Calculated properties

compound & space group & experiment & theory & result \\
\hline
Sr2RhZrO6 & Fm-3m & - & r2SCAN & avg. Bader vol. (Sr) 16.5 Å3; avg. Bader vol. (Rh) 10.3 Å3; avg. Bader vol. (Zr) 9.6 Å3; avg. Bader vol. (O) 12.9 Å3 \\
Sc4GaAlN2 & P-6m2 & - & r2SCAN & ⟨ε2^inter⟩ (800–2500 nm) 19 \\
Cu₃GeBr₂F₆ & C2/m & - & r2SCAN+U & number of electrons in occupied 3d states per Cu atom 9.7; occupied Cu 3d band centre relative to EF -2.24 eV; number of electrons in occupied 4s states per Ge atom 0.5; occupied Ge 4s band centre relative to EF -9.72 eV; number of electrons in occupied 4p states per Ge atom 0.7; occupied Ge 4p band centre relative to EF -6.90 eV \\
Cs₂GeOSeS & C2/m & - & r2SCAN+rVV10 & E above hull 17 meV atom⁻¹; cohesive energy of the solid 3.78 eV per atom; crystallographic density Dx 4.08 g/cm^3 \\
AgBr2Cl & Cm & - & HSE06 & calculated energy gap 1.7 eV \\
KCeSeS & R3m & - & r2SCAN+rVV10 & electron effective mass 16.00 mₑ \\
Rb3PrTm2Te6 & C2/m & - & r2SCAN+rVV10 & hole effective mass along a 0.38 mₑ; mh* along b 0.39 mₑ; hole effective mass perpendicular to the ab plane 2.6 mₑ \\
Ca3AsBr3 & Pm-3m & - & r2SCAN+rVV10 & average net Bader charge per Ca atom 1.50 e; average net Bader charge per As atom -2.01 e; average net Bader charge per Br atom -0.83 e \\
bcc Fe & - & - & r2SCAN & CIELAB lightness 77; CIELAB red-green coordinate a* 0.00; b* (CIELAB color) 3; chroma in the CIE L*a*b* colour space 3 \\
C11H21NO7 & P21 & - & r2SCAN+rVV10 & hole effective mass along a 13 mₑ; mh* along b 14 mₑ \\
La2NiTe & R-3m & - & r2SCAN+rVV10 & calculated energy gap 0.0 eV \\
VFeRhGa & F-43m & - & r2SCAN & number of electrons in occupied 4s states per Ga atom 1.2; occupied Ga 4s band centre relative to EF -7.83 eV; number of electrons in occupied 4p states per Ga atom 2.6; occupied Ga 4p band centre relative to EF -3.82 eV \\
Ca₃Ni₃Cu & Cmcm & - & r2SCAN & 11 component of the elastic stiffness tensor in Voigt notation 108 GPa; 12 component of the elastic stiffness tensor in Voigt notation 41.4 GPa; 13 component of the elastic stiffness tensor in Voigt notation 48.9 GPa; 22 component of the elastic stiffness tensor in Voigt notation 87.9 GPa; 23 component of the elastic stiffness tensor in Voigt notation 46.6 GPa; 33 component of the elastic stiffness tensor in Voigt notation 103 GPa \\
La₂PdN & Cmcm & - & r2SCAN & interband contribution to ε2 at 3 eV 8.8; interband contribution to ε2 at 5 eV 7.7 \\
c-BAs & - & - & r2SCAN & electron effective mass mn* (density of states) 1.2 mₑ; effective density of states for electrons at T = 300 K 3.3e+19 cm⁻³; energy of the next conduction band above the lowest one 0.47 eV; mh* 0.28 mₑ; effective hole mass for density of states calculations 0.97 mₑ; VB effective density of states at 300 K 2.4e+19 cm⁻³ \\
CsAlTe₃ & P2₁/c & - & r2SCAN+rVV10 & 11 component of the elastic stiffness tensor in Voigt notation 20.0 GPa; 12 component of the elastic stiffness tensor in Voigt notation 9.2 GPa; 13 component of the elastic stiffness tensor in Voigt notation 8.9 GPa; 22 component of the elastic stiffness tensor in Voigt notation 23.0 GPa; 23 component of the elastic stiffness tensor in Voigt notation 10.7 GPa; 33 component of the elastic stiffness tensor in Voigt notation 19.6 GPa \\
LaMn2PN & Cmcm & - & r2SCAN & magnetic moment 0.0 μB/atom \\
Ag₃Hf₂F₁₄ & P-1 & - & HSE06 & calculated energy gap 2.9 eV \\
Y₃Ir₂Cu₂Si₄ & Immm & - & r2SCAN & interband contribution to ε2 at 3 eV 10; interband contribution to ε2 at 5 eV 9.9 \\
HfZrAuZn & Amm2 & - & r2SCAN & formation enthalpy -0.4 eV per atom \\
Y₆C₃SeS₂ & C2/m & - & r2SCAN & number of electrons in occupied 4d states per Y atom 1.8; number of electrons in occupied 2p states per C atom 3.4; VBM-referenced center of mass of the occupied C 2p partial DOS -1.01 eV; number of electrons in occupied 4p states per Se atom 4.7; VBM-referenced center of mass of the occupied Se 4p partial DOS -3.39 eV; number of electrons in occupied 3p states per S atom 4.8 \\
In₂O₃ & R3m & In2O3 (cubic, Ia-3): band gap = 2.6 eV (indirect, forbidden) & r2SCAN & calculated energy gap 1.1 eV \\
TlVSbCl6 & P312 & - & r2SCAN+U+rVV10 & size of the spin moment per vanadium atom with spin-orbit interaction included 2.49 Bohr magnetons \\
Sc₂Ru₅GaSi₂ & P4/mbm & - & r2SCAN & optical absorption per unit volume of a small spherical particle in water between 400 and 700 nm 10 μm²/μm³; optical absorption per unit volume of a small spherical particle in water between 700 and 1350 nm 7.2 μm²/μm³ \\
Ca2Pd15Ag2 & R-3m & - & r2SCAN & interband contribution to ε2 at 3 eV 11; interband contribution to ε2 at 5 eV 4.8 \\
Sc₃AuC & Imma & - & r2SCAN & real relative permittivity (n² − k²) at 633 nm 7.9; optical dielectric constant (imaginary part, 633 nm) 13 \\
NaPtCl₅ & C2/c & - & r2SCAN+rVV10 & average net Bader charge per Na atom 0.90 e; average net Bader charge per Pt atom 1.07 e; average net Bader charge per Cl atom -0.39 e \\
PtCu₅Al₂ & Pbam & - & r2SCAN & reflectivity at 450 nm 48 %; reflectivity at 550 nm 55 %; reflectivity at 633 nm 65 %; reflectivity at 650 nm 68 % \\
Sc₂HfSe₄ & C2/m & - & r2SCAN & V/N 23 A^3/atom \\
MnRuAl₂ & P4/mmm & - & r2SCAN & intraband plasma frequency 3.21 eV; RMS Fermi velocity 4.84 ×10⁵ m/s; λ × ρ0 24.2 ×10⁻¹⁶ Ω m²; lowest free-carrier plasma energy 3.05 eV; largest principal plasma frequency 3.29 eV; ρ0λ along the best axis 21.5 ×10⁻¹⁶ Ω m² \\
HfCu₂Zn₃ & P6/mmm & - & r2SCAN & CIELAB lightness 79; CIELAB red-green coordinate a* -1; b* (CIELAB color) 11; chroma in the CIE L*a*b* colour space 11 \\
Mn(VO)₂(PO₄)₂·4H₂O & I4/m & - & r2SCAN+U & Vzz(P) 0.84 ×10²¹ V/m²; P-site field-gradient asymmetry parameter 0.00 \\